DFT results

- NiIn6Bi2 in P-62m: PET-OMat-S (machine-learned potential) arithmetic mean of the Voigt and Reuss shear moduli 12.62 GPa, Hill-averaged Young's modulus 34.74 GPa, C11 66.46 GPa, C12 50.66 GPa, C13 30.23 GPa, C33 69.77 GPa
- In3Bi3Se3S5 in P1: PET-OMAD-S (machine-learned potential) arithmetic mean of the Voigt and Reuss shear moduli 10.89 GPa, Hill-averaged Young's modulus 30.52 GPa, highest zone-center phonon frequency of the computed cell 272.6 cm-1, energy relative to the composition-weighted average of In3Bi3Se8 and In3Bi3S8 in their R-3m forms 4.969 meV per atom, νH 0.401, polycrystalline longitudinal sound velocity 3.352 km s⁻¹
- SnPt3S8 in P-3m1: PET-MAD-S 1.6+D3(BJ) (machine-learned potential) arithmetic mean of the Voigt and Reuss shear moduli 32.28 GPa, Hill-averaged Young's modulus 79.39 GPa, C11 166.4 GPa, C12 45.50 GPa, C13 22.62 GPa, C33 39.12 GPa
- YTaGe in P4/nmm: SevenNet-0 (machine-learned potential) arithmetic mean of the Voigt and Reuss shear moduli 18.44 GPa, Hill-averaged Young's modulus 51.60 GPa, C11 118.6 GPa, C12 76.11 GPa, C13 64.28 GPa, C33 119.4 GPa
- SrZn2F6 in C2/m: PET-MAD-S 1.6 (machine-learned potential) arithmetic mean of the Voigt and Reuss shear moduli 21.54 GPa, Hill-averaged Young's modulus 57.78 GPa, νH 0.341, polycrystalline longitudinal sound velocity 4.614 km s⁻¹, speed of sound (shear waves, polycrystal) 2.266 km s⁻¹, elastic-constant Debye temperature TD 309.8 K
- CsRb2Cr3Se6 in Cm: HSE06 arithmetic mean of the Voigt and Reuss shear moduli 28.40 GPa, Hill-averaged Young's modulus 70.67 GPa, maximum site-projected spin moment 3.229 Bohr magnetons, energy relative to the composition-weighted average of RbCrSe2 and CsCrSe2 in their R3m forms 3.579 meV per atom, νH 0.244, polycrystalline longitudinal sound velocity 4.063 km s⁻¹
- ScBi4SbTe9 in Cm: SevenNet-l3i5+D3(BJ) (machine-learned potential) arithmetic mean of the Voigt and Reuss shear moduli 15.95 GPa, Hill-averaged Young's modulus 41.54 GPa, νH 0.302
- HgPb3Te4 in Pm-3m: PET-OMat-S (machine-learned potential) arithmetic mean of the Voigt and Reuss shear moduli 16.89 GPa, Hill-averaged Young's modulus 44.17 GPa, highest zone-center phonon frequency of the computed cell 72.35 cm-1, νH 0.307, polycrystalline longitudinal sound velocity 2.732 km s⁻¹, speed of sound (shear waves, polycrystal) 1.441 km s⁻¹
- SrCaPt6Ga4 in P6/mmm: HSE06 arithmetic mean of the Voigt and Reuss shear moduli 74.20 GPa, Hill-averaged Young's modulus 189.6 GPa, C11 236.3 GPa, C12 79.38 GPa, C13 90.55 GPa, C33 293.9 GPa
- Co4Ni3Pt2Cu in Cm: PET-OMat-S (machine-learned potential) arithmetic mean of the Voigt and Reuss shear moduli 76.99 GPa, Hill-averaged Young's modulus 204.1 GPa, highest zone-center phonon frequency of the computed cell 274.8 cm-1, energy relative to the composition-weighted average of Co4Ni5Cu and Co4Pt5Cu in their Cm forms -23.95 meV per atom, νH 0.326, polycrystalline longitudinal sound velocity 5.003 km s⁻¹
- Pt3Ni2Al in Cmmm: PET-OMat-S (machine-learned potential) arithmetic mean of the Voigt and Reuss shear moduli 76.88 GPa, Hill-averaged Young's modulus 204.9 GPa, νH 0.333, polycrystalline longitudinal sound velocity 4.556 km s⁻¹, speed of sound (shear waves, polycrystal) 2.282 km s⁻¹, elastic-constant Debye temperature TD 318.7 K
- Cd4ZnS5 in I-4: PET-OMat-S (machine-learned potential) arithmetic mean of the Voigt and Reuss shear moduli 20.46 GPa, Hill-averaged Young's modulus 54.69 GPa, C11 77.86 GPa, C12 41.71 GPa, C13 47.78 GPa, C33 72.12 GPa